Calculated properties

Crystal; Symmetry; Functional; Result
LiCdP; R-3m; PET-OMAD-S+D3(BJ) (machine-learned potential); "Voigt–Reuss–Hill shear modulus 36.15 GPa; modulus of elasticity (Hill average) 90.15 GPa; second-order elastic constant C11 122.2 GPa; second-order elastic constant C12 38.58 GPa; second-order elastic constant C13 29.82 GPa; second-order elastic constant C33 97.91 GPa"
Ta2Pd; P4/nmm; DFT (PBEsol); "density of states N(E) averaged over approximately E_F ± 0.2 eV 0.806 states/eV per atom; Voigt–Reuss–Hill shear modulus 74.98 GPa; modulus of elasticity (Hill average) 201.7 GPa; second-order elastic constant C11 282.3 GPa; second-order elastic constant C12 196.6 GPa; second-order elastic constant C13 176.8 GPa"